DFT results

Calculations on an O atom (bonded to 2 In and 1 Ga; 2.65 Å from the defect) at interstitial H (charge -1; as a hydroxyl; nearest metals Zn at 2.4 Å, Ga at 2.4 Å, Ga at 2.5 Å, In at 2.7 Å and Zn at 2.7 Å) in InGaZnO4 (amorphous, quench rate = 270 K/ps) with LAK on r2SCAN geometries (remark: such values missed their lab check; a learned potential made the glass; the structure isn't a minimum in HSE06; it may ionize in a larger cell; metals trap two of the electrons, and in HSE06 such forms are almost never as stable as charge +1) yield a ¹⁷O quadrupole coupling C_Q (eQV_zz/h) of 3.62 MHz.